Simulation summary

Q: What does MACE-MPA-0 (machine-learned potential) give for Mg8Se2Te3S3 [#6]?
A: The bulk modulus B_0 is 46 GPa.

Task: estimate the PET-OMat-S (machine-learned potential) result for AuPdCo2Ge4 [#6].
Answer: bulk modulus B_0 127 GPa